Simulation summary

Calculations on bis(acetylacetonato)dioxomolybdenum adsorbed on a full inhibitor layer of acetic acid (bound by AcOH → C2H3O* + O* + ½ H2; 3.9 per nm²) on Mo(110) (clean surface) (1.54 nm² cell) with rev-vdW-DF2//r2SCAN+rVV10 (remark: not checked against measurements) yield a molecular adsorption energy (negative if bound) of -2.30 eV.

Calculations on tricarbonyl(cycloheptatriene)molybdenum adsorbed on a full inhibitor layer of bis(dimethylamino)dimethylsilane (bound by SiMe2(NMe2)2 → SiC4H12N* + C2H6N*; 1.3 per nm²) on W(110) (clean surface) (1.48 nm² cell) with rev-vdW-DF2//r2SCAN+rVV10 (remark: not checked against measurements; it binds more strongly between the inhibitors) yield a molecular adsorption energy (negative if bound) of -0.51 eV.

With optB88-vdW//r2SCAN+rVV10, we obtain for tricarbonyl(cycloheptatriene)molybdenum adsorbed on a full inhibitor layer of (dimethylamino)trimethylsilane (bound by SiMe3(NMe2) + H* → SiC3H9* + C2H7N; 2.8 per nm²), less one molecule per cell, on amorphous SiO2 with 4.1 OH per nm² (1.45 nm² cell) (remark: not checked against measurements; one patch of a glass that a learned potential made; the slab has a lower form) a molecular adsorption energy (negative if bound) of -1.00 eV.

With r2SCAN+rVV10, we obtain for bis(ethylcyclopentadienyl)ruthenium adsorbed on a full inhibitor layer of acetylacetone (enol) (bound by Hacac + OH* → C5H7O2* + H2O; 3.3 per nm²), less one molecule per cell, on amorphous HfO2 with 6.7 OH per nm² (1.19 nm² cell) (remark: not checked against measurements; crowded by its periodic images; one patch of a glass that a learned potential made) a molecular adsorption energy (negative if bound) of -0.80 eV.

Calculations on WOCl4 adsorbed on TiN(100) (clean surface) (1.16 nm² cell) with optB88-vdW//r2SCAN+rVV10 (remark: not checked against measurements) yield a molecular adsorption energy (negative if bound) of -4.62 eV.

With ωB97M-V//r2SCAN+rVV10, we obtain for MoO2Cl2 adsorbed on a full inhibitor layer of CF3COOH (bound by CF3COOH + NH2* → C2O2F3* + NH3; 3.4 per nm²) on amorphous Si3N4 film surface with NH2 and NH site densities of 4.3 and 4.3 nm⁻², respectively (1.16 nm² cell) (remark: not checked against measurements; one patch of a glass that a learned potential made; the slab has a lower form) a molecular adsorption energy (negative if bound) of -0.82 eV.

With r2SCAN+rVV10, we obtain for (2,4-dimethylpentadienyl)(ethylcyclopentadienyl)ruthenium adsorbed on a full inhibitor layer of pyridine (bound by pyridine → pyridine*; 2.5 per nm²), less one molecule per cell, on Ru(0001) (clean surface) (1.57 nm² cell) (remark: not checked against measurements) a molecular adsorption energy (negative if bound) of -1.29 eV.

Calculations on butanal adsorbed on amorphous Al2O3 film surface with an areal OH density of 7.2/nm² (1.11 nm² cell) with ωB97M-V//r2SCAN+rVV10 (remark: not checked against measurements; includes a surface proton's move; one patch of a glass that a learned potential made; the slab has a lower form) yield a molecular adsorption energy (negative if bound) of -1.22 eV.

Calculations on ethanol adsorbed on Si(100) (2×1) reconstructed surface with every dimer atom capped by one H (1.18 nm² cell) with r2SCAN+rVV10 (remark: not checked against measurements) yield a molecular adsorption energy (negative if bound) of -0.33 eV.

Calculations on MoF6 adsorbed on bare C54-phase TiSi2(001) (1.57 nm² cell) with rev-vdW-DF2//r2SCAN+rVV10 (remark: not checked against measurements; a lower, reacted state exists; includes a rearrangement of the surface; the adsorbed molecule has a nearly broken bond; the slab has a lower form) yield a molecular adsorption energy (negative if bound) of -3.72 eV.

Calculations on HfCl4 adsorbed on a full inhibitor layer of acetic acid (bound by AcOH → C2H3O2* + ½ H2; 6.7 per nm²) on Cu(111) (clean surface) (1.48 nm² cell) with optB88-vdW//r2SCAN+rVV10 (remark: not checked against measurements; the inhibitors move aside, over an unknown barrier) yield a molecular adsorption energy (negative if bound) of -0.94 eV.